Computed values

| Crystal | Symmetry | System | Theory | Remark | Result |
|---|---|---|---|---|---|
| Sc3Hf2ZrN6 | C2/m | neutral point defect v_{Sc} (site 1 of 2), 36-atom cell, from the pure elements | HSE06 hybrid DFT | doubtful: it includes the strain energy of another functional's geometry | formation enthalpy 3.84 eV |
| ordered LiBr0.5I0.5 | I-42d | (1 1 0) surface plane, 6.4 Å film | DFT-LDA | - | calculated bandgap energy 4.37 eV |
| Au2Cu13 | P-1 | - | DFT (PBEsol) | - | lowest zone-center optical phonon frequency (negative if imaginary) 80.74 cm-1 |
| Pt7Ag4 | C2/m | (0 0 1) surface plane, 13.4 Å film | DFT (PBEsol) | - | N(E) within ~0.2 eV of EF 0.869 states/eV per atom |
| Pt3Ni | I4/mmm | (100) surface, 7.7 Å film | r2SCAN meta-GGA | doubtful | work function 5.48 eV |
| Zr3RhN | Cmcm | (1 1 0) surface plane, 9.4 Å film | r2SCAN meta-GGA | - | N(E) within ~0.2 eV of EF 0.813 states/eV per atom |
| Sc5PdNi4 | P4/mmm | (1 1 0) surface plane, 4.5 Å film | SevenNet-0 (machine-learned potential) | - | E_surf 1.00 J m⁻² |
| BaCu | R-3m | point defect Sr_{Ba}, 1 in 14 | r2SCAN+SOC | - | N(E) within ~0.4 eV of EF 0.755 states/eV per atom |
| YCrPt6 | P4/mmm | neutral Y-on-Pt antisite (next to 8 Pt and 4 Y), 32-atom cell | PBEsol+DMFT | - | largest paramagnetic-state d-shell local moment at long times 3.845 Bohr magnetons; maximum instantaneous local moment of a d shell 4.021 Bohr magnetons |
| MoCo5 | P-62m | (10-10) surface plane, 7.5 Å film | r2SCAN+SOC | - | E_surf 2.59 J m⁻² |
| CuMnSeTe | Cm | neutral point defect Mn_{Cu}, 32-atom cell, from the pure elements | DFT (PBEsol) | - | formation enthalpy 0.06 eV |
| Cu4MnTe4 | I-42m | - | PET-OMat-S (machine-learned potential) | - | bulk modulus 51 GPa |
| Ca4GeTe3S2 | P1 | - | r2SCAN meta-GGA | doubtful | electron effective mass 0.48 m_e |
| Mg4Ta3TiN8 | R-3m | neutral point defect v_{N} (next to 3 Mg, 2 Ta and 1 Ti), 32-atom cell | MS1 | - | N(E) within ~0.4 eV of EF 0.266 states/eV per atom |
| PdSi2 | Pnnm | - | LAK | doubtful: the k-mesh, or the interpolation on it, may be too coarse | N(E) within ~0.4 eV of EF 0.302 states/eV per atom |
| Hf2ZrTiN4 | C2/m | - | DFT-LDA | doubtful: it includes the strain energy of another functional's geometry | formation energy from the elements -2.38 eV atom⁻¹ |
| ZrMo2VS8 | Pmm2 | point defect As_{S} (next to 2 Mo and 1 V), 1 in 16 | rVV10 | - | N(E) within ~0.4 eV of EF 0.641 states/eV per atom |
| PtGaGe | F-43m | neutral point defect v_{Ga}, 24-atom cell | HSE06 hybrid DFT | doubtful | N(E) within ~0.4 eV of EF 0.351 states/eV per atom |
| MoN | P6_3/mmc | point defect F_{N}, 1 in 16 | WC | - | N(E) within ~0.4 eV of EF 0.472 states/eV per atom |
| ZrSe3 | P2_1/m | point defect Mo_{Zr}, 1 in 12 | HSE06 hybrid DFT | doubtful | cell spin magnetic moment 2 Bohr magnetons |
| ZrCu2Zn10 | P-1 | Mg substituting for Zn (10-fold site), 1 in 20 | r2SCAN meta-GGA | - | lattice parameter a 5.023 Å; b-axis length 6.558 Å; cell length c 6.636 Å; mean dopant-site bond length (CN = 10) 2.633 Å; change in average atomic volume 1.702 % |
| Zr3Co2In3 | P31m | neutral point defect N_{i}, 24-atom cell, from the pure elements | r2SCAN meta-GGA | - | formation enthalpy -1.85 eV |
| Au7Cd2Ag | Cm | - | N12 | - | N(E) within ~0.4 eV of EF 0.281 states/eV per atom; E_mix (ref. Au7Ag3 and Au7Cd3, both C2/m) -8.809 meV/atom |
| HfSnSe2Te2 | P3m1 | - | r2SCAN+D3(BJ) | - | lattice parameter a 3.912 Å; cell length c 13.04 Å |